Computed values

Pb4AsI5 (C2/m), (100) surface, 9.6 Å film | LAK (remark: doubtful: it includes the strain energy of another functional's geometry) | surface energy γ 0.09 J m-2
CaNi2SiAs (I4mm), (1 0 0) face, 4.0 Å film | r2SCAN-L (remark: doubtful: it includes the strain energy of another functional's geometry) | surface energy γ 1.13 J m-2
BaYNO (Pca21), (0 1 0) face, 8.4 Å film | HISS (remark: doubtful: it includes the strain energy of another functional's geometry) | surface energy γ 0.41 J m-2
YPdZn (P-62m), (10-10) face, 6.2 Å film | HSE06 (remark: doubtful: it includes the strain energy of another functional's geometry) | surface energy γ 1.34 J m-2
ordered Mg0.4Zn0.6Se0.4Te0.6 (R3m), (11-20) face, 6.4 Å film | LDA (remark: doubtful: it includes the strain energy of another functional's geometry) | surface energy γ 0.50 J m-2
GaNbO4 (I41md), (110) surface, 4.6 Å film | r²SCAN | surface energy γ 0.91 J m-2
Rh2CoSe6 (C2/m), (1 0 0) face, 9.1 Å film | PBEsol | surface energy γ 0.77 J m-2
ordered Mg0.25Hg0.75Te (R3m), (11-20) face, 4.6 Å film | HSE06 (remark: doubtful: it includes the strain energy of another functional's geometry) | surface energy γ 0.14 J m-2
NaFeH3 (P63/mmc), (11-20) face, 5.0 Å film | PBEsol+SOC | surface energy γ 0.41 J m-2
Rb5H3Cl2 (C2/m), (0 1 0) face, 6.5 Å film | HSE12s (remark: doubtful: it includes the strain energy of another functional's geometry) | surface energy γ 0.23 J m-2
Mg2Sc2Ir4B (I4/mmm), (1 0 1) face, 18.7 Å film | optB88-vdW (remark: doubtful: it includes the strain energy of another functional's geometry) | surface energy γ 1.55 J m-2
ordered Ba0.5Sr0.5Te (P4/mmm), (1 1 0) face, 6.8 Å film | HSE06 | surface energy γ 0.26 J m-2
BaZnGa (P63/mmc), (11-20) surface, 4.4 Å film | r²SCAN | surface energy γ 0.68 J m-2
VNi5 (Cmmm), (1 0 0) face, 5.2 Å film | PBEsol | surface energy γ 2.87 J m-2
La3IrPt (C2/m), (0 0 1) face, 9.4 Å film | PBEsol | surface energy γ 0.56 J m-2
Hf3ZrCN2 (R3m), (11-20) surface, 4.8 Å film | r²SCAN | surface energy γ 2.67 J m-2
CaPt2AlSi (P4/nmm), (100) surface, 12.4 Å film | PET-OMat-S (machine-learned potential) | surface energy γ 0.99 J m-2
BaIrRhB2 (I-4m2), (1 0 0) face, 7.8 Å film | MS-B86bl (remark: doubtful: it includes the strain energy of another functional's geometry) | surface energy γ 1.48 J m-2
HfAsP (P4/nmm), (1 0 0) face, 14.3 Å film | PBEsol | surface energy γ 1.58 J m-2
CaZn (Pm-3m), (1 1 0) face, 10.2 Å film | PBEsol | surface energy γ 0.73 J m-2
CoAl (cobalt aluminide) (P213), (0 0 1) face, 9.1 Å film | PBEsol | surface energy γ 2.35 J m-2
BeCd3S4 (I-42m), (1 0 0) face, 5.6 Å film | r2SCAN+rVV10 | surface energy γ 1.30 J m-2
GeC (germanium carbide) (P-6m2), (11-20) face, 6.4 Å film | PBEsol | surface energy γ 1.91 J m-2
K2PbSeTe (P21/m), (010) surface, 9.0 Å film | HSE06 | surface energy γ 0.13 J m-2